Computed values

[DFT-LDA] orthorhombic Cd2OS (Pnma, orthorhombic) (remark: doubtful: it includes the strain energy of another functional's geometry): formation energy = -0.87 eV per atom
[HSE06 hybrid DFT] tetragonal BaEu4Y (P4/mmm, tetragonal) (remark: doubtful: it relaxed to a cell whose proportions differ from the given one's by over 8%): formation energy = 0.07 eV per atom
[rev-vdW-DF2] trigonal GaAsSiTe (P3m1, trigonal): formation energy = -0.11 eV per atom
[GGA-PBEsol] tetragonal WCuPtNi (I-4m2, tetragonal): formation energy = -0.03 eV per atom
[r2SCAN meta-GGA] cubic TaV3 (Fm-3m, cubic): formation energy = 0.05 eV per atom
[r2SCAN meta-GGA] In6P2AsSb3 (P3m1): formation energy = -0.25 eV per atom
[rev-vdW-DF2] triclinic Bi2Te2SeS (P-1, triclinic): formation energy = -0.23 eV per atom
[AM05] monoclinic InAl3SbAs3 (Pm, monoclinic) (remark: doubtful: it includes the strain energy of another functional's geometry): formation energy = -0.26 eV per atom
[SevenNet-l3i5 (machine-learned potential)] rhombohedral RbAg2RhF6 (R-3, rhombohedral): formation energy = -1.63 eV per atom
[MACE-MPA-0 (machine-learned potential)] orthorhombic Sr2AuSi (Amm2, orthorhombic): formation energy = -0.55 eV per atom
[PET-OMat-S (machine-learned potential)] BaLaNaS3 (Cmcm): formation energy = -1.82 eV per atom
[r2SCAN meta-GGA] tetragonal Zr4CN3 (I4/mmm, tetragonal): formation energy = -1.77 eV per atom